{"compound": "ZrW2O8", "space_group": "P-3m1", "system": "scheme: MBD-FI, parts: layers", "method": "the tool for HSE06 with many-body dispersion", "exfoliation energy in HSE06 without a dispersion term [meV/Å²]": 7.8}
{"compound": "monoclinic ZnSb2F8", "space_group": "#12", "system": "scheme: MBD-FI, parts: layers", "method": "HSE06 without dispersion (on r2SCAN+rVV10's structures)", "exfoliation energy in HSE06 without a dispersion term [meV/Å²]": 4.4}
{"compound": "AlGeSe3", "space_group": "P-31m", "system": "scheme: MBD-FI, parts: layers", "method": "HSE06 without dispersion (on r2SCAN+D4's structures)", "exfoliation energy in HSE06 without a dispersion term [meV/Å²]": -1.8}
{"compound": "tetragonal Bi2OSe2", "space_group": "#129", "system": "scheme: MBD-FI, parts: layers", "method": "HSE06 without dispersion (on r2SCAN+D4's structures)", "exfoliation energy in HSE06 without a dispersion term [meV/Å²]": 10.0}
{"compound": "monoclinic RhGeTe4", "space_group": "#12", "system": "scheme: MBD-FI, parts: layers", "method": "HSE06 without dispersion (on r2SCAN+rVV10's structures)", "exfoliation energy in HSE06 without a dispersion term [meV/Å²]": 8.4}
{"compound": "smirnite (Bi2O2(TeO3))", "system": "scheme: MBD-FI, parts: layers", "method": "HSE06 without dispersion (on r2SCAN+rVV10's structures)", "exfoliation energy in HSE06 without a dispersion term [meV/Å²]": 11.0}
{"compound": "CaSn2P2", "space_group": "P63/mmc", "system": "scheme: MBD-FI, parts: layers", "method": "HSE06 without dispersion (on r2SCAN+rVV10's structures)", "exfoliation energy in HSE06 without a dispersion term [meV/Å²]": -0.1}
{"compound": "1T-titanium diselenide", "system": "scheme: MBD-FI, parts: layers", "method": "HSE06 without dispersion (on r2SCAN+rVV10's structures)", "exfoliation energy in HSE06 without a dispersion term [meV/Å²]": -1.2}
{"compound": "tetradymite (Bi2Te2S)", "system": "scheme: MBD-FI, parts: layers", "method": "HSE06 without dispersion (on r2SCAN+D4's structures)", "exfoliation energy in HSE06 without a dispersion term [meV/Å²]": 1.0}
{"compound": "1T-zirconium ditelluride", "space_group": "#164", "system": "scheme: MBD-FI, parts: layers", "method": "HSE06 without dispersion (on r2SCAN+D4's structures)", "exfoliation energy in HSE06 without a dispersion term [meV/Å²]": 2.3}
{"compound": "rhombohedral Ta2Mo2O11", "space_group": "#166", "system": "scheme: MBD-FI, parts: layers", "method": "HSE06 without dispersion (on r2SCAN+D4's structures)", "exfoliation energy in HSE06 without a dispersion term [meV/Å²]": 6.1}
{"compound": "orthorhombic SnO (tin monoxide)", "space_group": "#31", "system": "scheme: MBD-FI, parts: layers", "method": "HSE06 without dispersion (on r2SCAN+rVV10's structures)", "exfoliation energy in HSE06 without a dispersion term [meV/Å²]": 4.3}
{"compound": "orthorhombic YTe3 (yttrium tritelluride)", "space_group": "#63", "system": "scheme: MBD-FI, parts: layers", "method": "HSE06 without dispersion (on r2SCAN+rVV10's structures)", "exfoliation energy in HSE06 without a dispersion term [meV/Å²]": 1.2}
{"compound": "trigonal ZrMo2O8 (zirconium molybdate)", "space_group": "#164", "system": "scheme: MBD-FI, parts: layers", "method": "the tool for HSE06 with many-body dispersion", "exfoliation energy in HSE06 without a dispersion term [meV/Å²]": 3.9}
{"compound": "monoclinic Pb3(BO3)2", "space_group": "#12", "system": "scheme: MBD-FI, parts: layers", "method": "the tool for HSE06 with many-body dispersion", "exfoliation energy in HSE06 without a dispersion term [meV/Å²]": 1.8}
{"compound": "HfBi", "space_group": "P4/nmm", "system": "scheme: MBD-FI, parts: layers", "method": "HSE06 without dispersion (on r2SCAN+rVV10's structures)", "exfoliation energy in HSE06 without a dispersion term [meV/Å²]": 7.1}